Calculations on rhombohedral Al2O3 (0001) with a rhombohedral PtCoO2 (0001) overlayer with r2SCAN+rVV10 (remark: this method failed a lab check: work of separation) yield an ideal work of separation (W_sep) of 2.26 J/m2. Calculations on 1L-GaTe/1L-HfS2 with r2SCAN+rVV10 yield a binding energy Eb of 13.0 meV/Å², an interlayer distance of 3.56 angstrom and an interfacial dipole step ΔV of -0.105 eV. Calculations on P6/mmm NdGa2(0001) on R-3m Bi2Te2S(0001) with r2SCAN+rVV10 yield a shortest nearest-neighbour distance across the interface of 3.22 angstrom and an interface dipole barrier of -0.424 eV. With r2SCAN+rVV10 with HSE06 band edges, we obtain for Fm-3m Ir(110) on P21/c SrNb2O6(010) (remark: this method failed a lab check: a barrier's change between two metals on one substrate) an n-SBH of 0.876 eV and a p-SBH of 3.63 eV.